Calculated properties

## amorphous In-Ga-Zn oxide (In:Ga:Zn = 2:1:2), O atom (bonded to 3 In and 1 Ga; 2.86 Å from the defect) at interstitial H (charge +1; as a hydroxyl; nearest metals Ga at 2.3 Å, Ga at 2.3 Å, Zn at 2.7 Å, In at 2.8 Å and Zn at 3.0 Å)
DFT-r2SCAN results
remark: not checked against measurements; a learned potential made the glass; without the cell's charged background, about 0.2 eV higher per unit of positive charge; with the core hole its sign may differ
initial-state oxygen 1s core-electron binding energy minus its mean value in the film without defects: 0.67 eV
O 1s binding energy shift in the initial-state approximation, relative to the same atom without the defect: 0.24 eV

## gaseous ZrOF2⁻, doublet, anion of: difluorooxozirconium
ωB97X-D3(BJ) results
harm. freq. (mode 1/6, ascending): 128 cm⁻¹
harm. freq. (mode 2/6, ascending): 178 cm⁻¹
harm. freq. (mode 3/6, ascending): 222 cm⁻¹
harm. freq. (mode 4/6, ascending): 543 cm⁻¹
harm. freq. (mode 5/6, ascending): 561 cm⁻¹
harm. freq. (mode 6/6, ascending): 907 cm⁻¹

## gas-phase dissociative ionization e⁻ + SiCl3(NHMe) → SiCl2(NHMe) + Cl⁺ + 2 e⁻
CCSD(T)//ωB97X-D3(BJ) results
remark: not checked against measurements
Eth (thermochemical, 0 K): 17.67 eV

## electron-impact ion-pair formation from gas-phase Sc(SiH3)Cl2 yielding ScCl2⁺ and SiH3⁻
PBE0-D3(BJ)//ωB97X-D3(BJ) results
remark: not checked against measurements
Eth (thermochemical, 0 K): 8.13 eV

## free pair of neutral oxygen and mercury atoms, most stable electronic state found, E = 0 for the dissociated atoms
scalar-relativistic ωB97M-V results
remark: not checked against measurements
interatomic potential at 1.1 Å: 40.99 eV
interatomic potential at 1.2 Å: 24.13 eV
interatomic potential at 1.3 Å: 13.73 eV
interatomic potential at 1.4 Å: 7.430 eV
interatomic potential at 1.5 Å: 3.723 eV
interatomic potential at 1.6 Å: 1.635 eV

## Cl on O's site in amorphous Ga-Zn oxide (Ga:Zn = 1:2), at an O site originally bonded to Ga at 1.92 Å, Zn at 1.96 Å, Zn at 1.99 Å, Zn at 2.09 Å
DFT-r2SCAN results
remark: a learned potential made the glass; not checked against measurements; one site in one model; includes a lasting rearrangement of the glass
ΔE for filling V_O with ½Cl2 (q = 0 → +1, EF = E_CBM, negative if favorable): -1.96 eV
ΔE for filling V_O with ½Cl2 (q = +2 → +1, EF = E_CBM, negative if favorable): -2.24 eV

## interstitial Ga impurity in hydrogenated silicon carbonitride dielectric (amorphous SiCN:H, [H] = 21 at.%), mean over the most stable site of each cell
r²SCAN+rVV10 on r²SCAN geometries results
remark: not checked against measurements; the glass is a bond-switching model; the guest binds to a flaw of the glass in some cells
(3+/+) charge transition level above the VBM: 0.24 eV
(+/0) charge transition level above the VBM: 1.55 eV

## InGaZnO4 with an amorphous structure, Ga atom (bonded to 4 O; 2.96 Å from the defect) at an O vacancy holding one H (charge -1; as H on metal; the missing O was bonded to 3 In and 1 Ga; nearest metals In at 1.6 Å, In at 1.8 Å, In at 2.2 Å, Zn at 3.5 Å and Ga at 3.6 Å)
LAK on r²SCAN geometries results
remark: such values missed their lab check; a learned potential made the glass; metals trap two of the electrons, and in HSE06 such forms are almost never as stable as charge +1
⁷¹Ga C_Q: 21.2 MHz

## amorphous Al2O3 with 7.2 OH/nm², reaction O-H* + HfCl4 → O-HfCl3* + HCl at a full inhibitor layer of ethanol (bound by EtOH + OH* → C2H5O* + H2O; 5.4 per nm²), 1.11 nm² surface unit cell, gas-phase pressure of 10 Pa
transition-state theory on rev-vdW-DF2//r²SCAN+rVV10 results
remark: not checked against measurements; one patch of a glass that a learned potential made; the slab has a lower form; with estimated vibrations
log10(k/s⁻¹) from the adsorbed state at 250 °C: 3.4

## regular gallium-oxygen bond near the interface of amorphous Al2O3 on amorphous InGaZnO4, 2.3 Å into the amorphous InGaZnO4 from interface 1, total charge 0, reaction: among the atoms of Ga-O + HF, a step that breaks Ga-O and O-H and forms O-H
DFT-r2SCAN results
remark: one path at one site in one model; a more direct path may be much lower; not checked against measurements
ΔETS vs. neutral site + HF(g): 0.11 eV

## dried a-SiO2 slab with a free OH coverage of 1.4 nm⁻² and strained Si exposed at the surface, surface Si atom (bonded to 3 O, and to Co of the adsorbate; 1.1 Å below the adsorbate-free surface's top heavy atom) beside reacted CoCp(CO)2 (inserted into a surface Si-O bond), surface concentration Γ = 0.69 nm⁻²
HSE06 ΔSCF on r²SCAN+rVV10 geometries results
remark: its lab check passed, but had no case like this; one small patch, and a learned potential made the glass; the surface is metastable, as it has a lower form; other products may be lower
BE(Si 2p3/2) relative to E_vac of the surface prior to adsorption (single-line experimental calibration): 107.97 eV
ΔBE(Si 2p3/2) vs. the substrate peak: -0.88 eV

## an extra Mo atom in amorphous Zn2SiO4, charge +1, Fermi level at mid-gap, mean over cells' lowest sites
HSE06 on r²SCAN geometries results
remark: not checked against measurements; a learned potential made the glass; an electronic state is unsure
solution energy with a gas-phase Mo atom as reference: -4.40 eV

## 1,3-dimethylimidazol-2-ylidene adsorbed on bare RuO2(110), non-dissociative adsorption, θ = 0.85 nm⁻²
r²SCAN+rVV10 results
remark: the slab's magnetism is unchecked; the slab's magnetism is probably much exaggerated
slab deformation energy: 0.29 eV
molecular deformation energy on adsorption: 0.25 eV
adsorbate-slab interaction energy, excluding deformation energies: -3.77 eV
nonlocal dispersion component of E_ads: -0.61 eV

## clean Mo(110), reaction C2H5S* → C2H5* + S* at a full inhibitor layer of diethyl sulfide (bound by Et2S → C2H5S* + C2H5*; 2.6 per nm²), 1.54 nm² surface unit cell
rev-vdW-DF2//r²SCAN+rVV10 results
remark: r2SCAN+rVV10 missed its lab check on layers' densities and losses; other bonds change too; the reference surface relaxed to a lower form
barrier height: 0.49 eV

## AlMe2Cl adsorbed on graphite(0001), non-dissociative adsorption, θ = 0.77 nm⁻²
r²SCAN+rVV10 results
shortest nonbonded Al···C distance between adsorbate Al and surface C: 3.11 Å
largest Δr(Al–Cl) upon adsorption: 0.012 Å

## single Ir atom on freestanding monolayer h-BN with one B vacancy
r²SCAN+rVV10 results
remark: this method missed its lab check
binding energy at the most stable site, relative to the free atom (positive = bound): 9.24 eV
energy at the penetration transition state, referenced to the free atom: -7.06 eV
energy of the Ir atom at its global minimum site, bulk Ir as reference: -1.66 eV
energy at the through-sheet saddle point with respect to bulk iridium: 0.52 eV
energy of the most strongly bound site measured from the adatom state on the pristine sheet: -8.18 eV
energy relative to an adatom on the pristine sheet at the transition state for passing through: -6.00 eV

## clean W(100), one impact of a neutral 8 eV He atom, normally incident, aimed 1.18 Å from one top-layer W atom and 1.79 Å from another, substrate temperature 0 K, depths relative to the highest substrate atom, negative above it
r²SCAN molecular dynamics results
remark: one trajectory, not a mean
change in potential energy ΔU at t = 0.7 fs: 0.05 eV
change in potential energy ΔU at t = 4 fs: 0.18 eV
change in potential energy ΔU at t = 7.4 fs: 0.50 eV
change in potential energy ΔU at t = 10.8 fs: 1.45 eV
change in potential energy ΔU at t = 14.9 fs: 4.87 eV
change in potential energy ΔU at t = 20.1 fs: 4.73 eV

## CH3OH on Ir(211)
r²SCAN+rVV10//rev-vdW-DF2 results
remark: the same calculation in rev-vdW-DF2 missed its lab check on binding energies
adsorption free energy in the harmonic approximation at 200 °C and 10 Pa: 0.08 eV
adsorption free energy in the harmonic approximation at 300 °C and 10 Pa: 0.31 eV
adsorption free energy in the harmonic approximation at 400 °C and 10 Pa: 0.54 eV

## clean Cu(111), O atom (in C5CrO5; bonded to C; one of 5 alike) of reacted Cr(CO)6 (split into C5CrO5 (on Cu) and CO (on Cu)), surface concentration Γ = 1.14 nm⁻²
PBEsol ΔSCF on r²SCAN+rVV10 geometries results
remark: not checked against measurements; other products may be lower
O 1s XPS chemical shift referenced to O bonded to C in the free Cr(CO)6 molecule after addition of the adsorbate-free surface's work function: -2.79 eV

## process e⁻ + La(SH)3 → La(SH)2⁻ + SH (DEA, gas phase)
r²SCAN-D4//ωB97X-D3(BJ) results
remark: not checked against measurements; a ground state's spin is unsure
Eth (thermochemical, 0 K): 3.03 eV

## gaseous TeMe(SH), name: methyl(sulfanyl)tellurium
binary-encounter-Bethe (BEB) theory on Hartree-Fock orbitals with an ωB97M-V threshold results
remark: not checked against measurements
σ_max (total electron-impact ionization): 12.3 Å²
energy of the electron-impact ionisation cross-section maximum: 59 eV

## SiCl2F on the Ni/Si-terminated NiSi(010) surface (b < a < c setting)
optB88-vdW//rev-vdW-DF2 results
remark: the same calculation in rev-vdW-DF2 missed its lab check
ΔEf [HF(g)/SiH4(g)/HCl(g)/H2(g) reference]: -3.95 eV

## F interstitial in amorphous In-Zn-O (In:Zn = 1:2), at a site where it rests at charge -1 as a fluoride ion, with F bonded to In at 2.23 Å, Zn at 2.32 Å, In at 2.53 Å, In at 2.56 Å, Fermi level at the conduction band minimum, against ½F2
HISS results
remark: a learned potential made the glass; not checked against measurements; one site in one model
charged-state formation energy (q = -1): -3.45 eV

## c-Si, Ta_i center, charge +1, spin 1, about C3v symmetry, nucleus: Si with 4 Si at 2.35 to 2.36 Å, 4.52 Å from the atom with the most spin, mean of 3 alike
PBEsol on HSE06 geometries results
remark: the ground state is unsure; sensitive to the k-mesh; the isotropic part lacks core polarization
Fermi-contact hyperfine coupling a for silicon-29: 1.97 MHz
axial component b of the ²⁹Si hyperfine tensor (A∥ = a + 2b): 0.19 MHz